We ran r2SCAN on Na3Pd2Hg3 in I-42d and found that its magnetic moment per atom is 0.00 μB per atom.